Simulation summary

Within r²SCAN, Zr2ZnGa (P2_1/m, #11) is found to have a volume per atom of 19.0 Å³/atom.